First-principles data

Within optB88-vdW, Ti2WAl [P4/mmm] is found to have a density of electronic states g(E) within roughly 0.2 eV on either side of the Fermi level of 0.613 states/eV per atom and an average Fermi velocity of 3.861 10⁵ m/s.

Within DFT-PBEsol, K2AsPH2 [P1] is found to have an average electron effective mass of 0.46 m0.

Within DFT-PBEsol, CuSnSb2 [I-42d] is found to have an elastic stiffness coefficient c33 of 63.92 GPa, an elastic stiffness coefficient c44 of 11.09 GPa and a polycrystalline Poisson's ratio ν (Hill average) of 0.433.

A cadmium dopant on an aluminum site (8-fold site) in CoNi2Cu3Al6 [Cmmm] (4.17% Cd-doped) was studied in DFT-PBEsol, where its density of electronic states g(E) within roughly 0.4 eV on either side of the Fermi level equals 0.329 states/eV per atom, its spin polarization ratio near the Fermi energy equals -1.40 %, its total spin magnetic moment of the cell equals 0.567 Bohr magnetons and its maximum spin magnetic moment on a single atom equals 0.149 Bohr magnetons.

Au2As2SeS [Pc] was studied in HSE06+D3, where its average distance d_avg from S to the 3 nearest atoms equals 2.376 Å and its average distance d_avg from Se to the 3 nearest atoms equals 2.476 Å.

Within vdW-DF3-opt1, YScIrZn (1 1 0) [F-43m] (9.5 Å thick film) is found to have a density of electronic states g(E) within roughly 0.2 eV on either side of the Fermi level of 0.820 states/eV per atom.

Cd substituting for Sn in Cu5Sn [F-43m] (1 in 4) was studied in HISS, where its density of electronic states g(E) within roughly 0.4 eV on either side of the Fermi level equals 0.287 states/eV per atom.

La3ZnAl3Si2 (10-10) [P-62m] (6.2 Å thick film) was studied in DFT (LDA), where its E_vac − EF equals 2.8 eV.

Within DFT-PBEsol, the (10-10) surface of Hf3C2N [P-3m1] (11.2 Å film) is found to have an E_surf of 4.2 J/m2.

Ca3Ag3PSb2 [P-62m] was studied in DFT-PBEsol, where its arithmetic mean of the Voigt and Reuss shear moduli equals 36.86 GPa, its VRH Young's modulus equals 92.51 GPa, its elastic stiffness coefficient c11 equals 112.3 GPa, its elastic stiffness coefficient c12 equals 41.77 GPa, its elastic stiffness coefficient c13 equals 37.84 GPa and its elastic stiffness coefficient c33 equals 106.6 GPa.

Within DFT-r2SCAN, PtAuAgZn [P4mm] is found to have a ΔHf of -0.3 eV atom⁻¹.

A rhodium dopant on a cobalt site in Mo2Ir3Co3 [P-6m2] (1 in every 9 substituted) was studied in rev-vdW-DF2, where its density of electronic states g(E) within roughly 0.4 eV on either side of the Fermi level equals 0.840 states/eV per atom, its spin polarization ratio near the Fermi energy equals 2.34 %, its total spin magnetic moment of the cell equals 4.943 Bohr magnetons and its maximum spin magnetic moment on a single atom equals 0.730 Bohr magnetons.

Nb2Te3Se3 [Pm] was studied in TM, where its density of electronic states g(E) within roughly 0.4 eV on either side of the Fermi level equals 0.460 states/eV per atom.

TaNb11 (0 0 1) [Immm] (14.8 Å thick film) was studied in DFT-PBEsol, where its E_vac − EF equals 3.7 eV.

Within DFT-HSE06, ZnGe2O5 [C2/c] is found to have an average distance d_avg from Zn to the 5 nearest atoms of 2.062 Å.

Within r2SCAN+SOC, neutral antisite silver on the palladium sublattice in LaPd4Ag2 [I4/mmm] (calculated in a cell of 28 atoms) is found to have a density of electronic states g(E) within roughly 0.4 eV on either side of the Fermi level of 0.364 states/eV per atom.